First-principles data

free-standing (-111) slab of monoclinic (P21/c) HfO<sub>2</sub> with 5 cation layers, double-sided NH<sub>3</sub> adsorption, 3 per side per 44 Å² cell / r2SCAN+rVV10 (remark: not checked against measurements) / average M–NH<sub>2</sub> bond length for surface NH<sub>2</sub> coordinated to 2 cations: 2.26 Å / ⟨q<sub>Bader</sub>⟩ of μ_2-NH<sub>2</sub> at the surface: -0.63 e / mean cation–NH<sub>3</sub> bond distance for 1-fold coordinated NH<sub>3</sub> at the surface: 2.42 Å / average q<sub>Bader</sub> of surface NH<sub>3</sub> bound to 1 cation: 0.04 e / avg. bond length of surface O (CN = 3): 2.11 Å / average Bader charge of 3-fold coordinated surface O: -1.32 e